- monoclinic HfO2 [P21/c], Re on Hf's site: HSE06 (remark: spin-orbit coupling matters here, and is left out; less sure for a partly filled d or f shell; the host's gap may be too narrow) charge-state transition level (3+/2+) referenced to the VBM 1.18 eV, charge-state transition level (3+/2+) under the CBM 4.51 eV, charge-state transition level (2+/1+) referenced to the VBM 1.87 eV, charge-state transition level (2+/1+) under the CBM 3.82 eV, charge-state transition level (1+/0) referenced to the VBM 2.96 eV, charge-state transition level (1+/0) under the CBM 2.72 eV